{"compound": "Cd3BeS2Te2", "space_group": "P3m1", "system": "at 6 GPa", "method": "PBEsol", "average volume per atom [Å3/atom]": 24.0}
{"compound": "trigonal lithium indium sulfide (LiInS2)", "space_group": "P3m1, trigonal", "method": "PET-OMat-S (machine-learned potential)", "Hill shear modulus [GPa]": 16.94, "Hill Young's modulus EH [GPa]": 45.22, "elastic tensor component C11 [GPa]": 83.85, "elastic tensor component C12 [GPa]": 41.28, "elastic tensor component C13 [GPa]": 22.20, "elastic tensor component C33 [GPa]": 75.97}
{"compound": "YNi2B2C", "space_group": "I4/mmm", "system": "-1.2% biaxial strain in the (100) plane", "method": "r2SCAN", "electron-phonon coupling constant λ": 0.665, "average distance an electron travels between collisions at 300 K [nm]": 3.957}
{"compound": "AlScN2", "space_group": "C2/m", "system": "-1.5% biaxial strain in the (100) plane", "method": "r2SCAN", "lowest zone-centre optic mode frequency (negative when imaginary) [cm^-1]": 200.2, "mean clamped-ion dielectric constant": 7.165, "directionally averaged long-wavelength refractive index": 2.677}